Calculated properties

When Sc7V9O24 in P1 is calculated with r2SCAN+U, the V/N is 11 Å^3/atom.

We ran r²SCAN on SrCu in P63/mmc and found that its net spin moment is 0.0 μB/atom.

We ran r2SCAN+rVV10 on Cr2MgF12 in R-3, No. 148 (remark: the magnetic order is undecided) and found that its maximum local moment m_max is 0.82 μ_B, its magnetization is 0.13 T and its energy gain of the FM state over the most stable alternative spin configuration is 0.0 meV per magnetic atom.

We ran HSE06 on Ga2SiTe in I-42d, No. 122 and found that its calculated lowest direct bandgap is 1.57 eV and its calculated energy gap including spin-orbit interaction is 1.29 eV.

We ran r²SCAN on the (001) surface of Ni2O(PO4) in Pnma (slab: large) and found that its energy of adsorption of H2O (r²SCAN meta-GGA) is -1.31 eV, its energy of adsorption of NH3 (r²SCAN meta-GGA) is -1.59 eV and its H2O adsorption energy minus NH3 adsorption energy with the r2SCAN meta-GGA functional is 0.277 eV.

We ran HSE06 on Cs2GeO2 in P-1 and found that its calculated band gap is 2.6 eV.

We ran r2SCAN+rVV10 on Sn3BaS4 in Pm, No. 6 and found that its crystal density is 4.89 g/cm^3, its decomposition energy (negative if stable) is 43 meV per atom and its cohesive energy E_c is 4.11 eV/atom.

We ran r²SCAN on a neutral nitrogen vacancy (V_N) in MoZrN2 in Pnma, No. 62 and found that its change in net spin moment caused by a single vacancy is 0.00 μ_B.